Simulation summary

Within DFT-PBEsol, VWAl in P3m1 is found to have a θD from elastic constants of 410.6 K.
Within mTASK, the (010) surface of SrS2 in C2/c (11.2 Å film) is found to have an ionization potential (IP) of 4.21 eV.
Within vdW-DF-cx, the Co2 Fe3 Mn1(010) surface in Cmmm (t_film = 11.9 Å) (remark: doubtful: it includes the strain energy of another functional's geometry) is found to have a surface formation energy of 3.16 J/m2.
Within DFT-r2SCAN, a neutral Sr interstitial in SrYAl4 in F-43m (24-atom cell) is found to have a maximum atomic displacement in the host lattice of 1.466 Å.
Tb2CoGa8 in P4/mmm was studied in DFT-r2SCAN (remark: not the ground state), where its density of states N(E) averaged over approximately EF ± 0.4 eV equals 0.474 states/eV per atom, its degree of spin polarisation around EF equals -34.08 % and its maximum site-projected spin moment equals 6.023 μ_B.
Within SevenNet-0 (machine-learned potential), ordered AgGe2As1.5P1.5 in P1 is found to have a vt (polycrystal) of 1.565 km/s and a θD from elastic constants of 185.6 K.
Within MGGAC, the (010) surface of Ba2SnBi2 in Immm (11.1 Å film) is found to have a WF of 3.73 eV.
the Heusler GdPd2In(110) surface (t_film = 4.8 Å) was studied in DFT-r2SCAN, where its degree of spin polarisation around EF equals 28.02 % and its maximum site-projected spin moment equals 6.841 μ_B.
K2PdSe2 in Cmc21 was studied in r2SCAN+SOC, where its volume equals 27.9 Å³ per atom.
The (110) surface of MgHfZn2 in Fm-3m (9.1 Å film) was studied in DFT-PBEsol, where its surface formation energy equals 1.44 J/m2.
Within DFT-PBEsol, Ge substituting for Ga in Ta4GaTe4Se4 in F-43m (1 in 4) is found to have a substitutional energy of 1.04 eV.
O substituting for P (site 3 of 4) in In5Ga2P4As3 in Cm (1 in 12) was studied in DFT-r2SCAN, where its a-axis length equals 7.144 Å, its unit-cell edge length b equals 4.125 Å, its lattice constant c equals 23.76 Å, its average nearest-neighbor distance at the 4-coordinate dopant site equals 2.292 Å and its relative change in volume per atom equals -1.697 %.
the Mo5 Nb1(010) surface in C2/m (t_film = 6.7 Å) was studied in DFT-r2SCAN, where its surface formation energy equals 3.05 J/m2.
Within DFT-PBEsol, As1 Au2 Ba2 Bi1 Pt2 Sb2 in Pm is found to have a volume of 24.3 Å³ per atom.
The Nb_Mg defect (3-fold site) in B1 Mg3 N3 in P63/mmc (site fraction 1/24) was studied in optB88-vdW (remark: doubtful: the moment doesn't fit the electron count, so bands are partly filled on this k-mesh), where its cell spin magnetic moment equals 2 μ_B and its maximum site-projected spin moment equals 1.224 μ_B.
the ordered Ba0.5Ca0.5Au(110) surface in P4/mmm (t_film = 8.0 Å) was studied in DFT-HSE06, where its density of states N(E) averaged over approximately EF ± 0.2 eV equals 0.591 states/eV per atom.